Simulation summary

| formula | space group | system | functional | remark | result | expt. |
|---|---|---|---|---|---|---|
| SrBi2O6 | P-31m | +3% uniaxial strain along [11-20] | HSE06 | - | calculated band gap 2.5 eV | unstrained SrBi2O6 (P-31m): optical gap = 1.93 eV (diffuse reflectance) |
| Mn5Ni6Al | Immm | - | PBEsol | - | formation energy -0.1 eV per atom | - |
| In2GaSb3 | C2/m | Immm order | rev-vdW-DF2 | - | calculated band gap 0.0 eV | - |
| BeMg2Se2Te | P3m1 | - | LDA | - | mean electron effective mass 0.19 electron masses | - |
| ScPdSb2 | P4/nmm | - | r²SCAN | - | density of states within about 0.4 eV of the Fermi level 0.562 states/eV per atom | - |
| NaSn2As2 | R-3m | - | rev-vdW-DF2 | - | density of states within about 0.2 eV of the Fermi level 0.335 states/eV per atom | - |
| BaCu2SiSe4 | I222 | +1.6% uniaxial strain along [100], other dimensions held | PBEsol | - | energy relative to the unstrained cell 1.330 meV/atom; uniaxial stress, positive in tension 1.387 GPa | - |
| Li3BiSe4 | I4/mmm | - | vdW-DF3-opt1 | - | calculated band gap 0.0 eV | - |
| Co3Ni5 | P4/mmm | - | HSE06 | - | net magnetic moment 1.2 μB per atom | - |
| LiTi2C | R-3m | - | MS0 | doubtful: it includes the strain energy of another functional's geometry | formation energy -0.4 eV per atom | - |
| Pd5Ni4 | Immm | -1% uniaxial strain along [100] | PBEsol | - | net magnetic moment 0.5 μB per atom | - |
| ZrSnS2Se2 | P3m1 | +1.2% biaxial strain in the (0001) plane | r2SCAN+D3(BJ) | - | lattice constant a 3.780 Å; lattice constant c 11.99 Å; density 4.836 g/cm³; mean distance to the nearest neighbour 2.627 Å; shortest distance from S to its first shell of neighbours 2.574 Å; longest distance from S to its first shell of neighbours 2.609 Å | - |
| CoAuAgIn | I-4m2 | at 6 GPa | PET-OMat-S (machine-learned potential) | - | volume 16 Å³ per atom | - |
| GeBi2Se2Te2 | R-3m | at 6 GPa | r2SCAN+rVV10 | - | volume 25 Å³ per atom | - |
| CoS2O7 | P-1 | - | PBEsol | - | largest spin moment on one atom 2.633 μB | - |
| TiPt5P | P4/mmm | - | PBEsol+DMFT | - | largest lasting moment of a d shell in the paramagnet 0.219 μB; largest instantaneous moment of a d shell 1.562 μB; mass enhancement of the quasiparticles 1.115 | - |